First-principles data

According to DFT-PBEsol, a P-for-O substitution (P_O) in rock-salt magnesium oxide (1 of 16 replaced) has a lattice constant a of 4.312 Å, a mean distance from the doped site to its 6 nearest neighbours of 2.337 Å and a change in volume per atom of 7.135 %.

At the DFT-PBEsol level, F substituting for O (site 1 of 3) in GeSi3O8 [Cmmm] (1 in 16) shows a lattice constant a of 5.955 Å, a lattice constant b of 6.178 Å, a lattice constant c of 5.567 Å, a mean distance from the doped site to its 3 nearest neighbours of 1.999 Å and a change in volume per atom of 3.598 %.